Crystal & Space group & Method & Superconducting temperature by anisotropic Eliashberg theory [K] \\
\hline
CsCl-type CaPd & - & anisotropic Eliashberg theory in PBEsol & 0.0 \\
LiNbRu2 & Fm-3m & anisotropic Eliashberg theory in PBEsol & 7.8 \\
Hf6CoBi2 & P-62m & anisotropic Eliashberg theory in PBEsol & 0.5 \\
CrSi2-type HfSn2 & - & anisotropic Eliashberg theory in PBEsol & 0.0 \\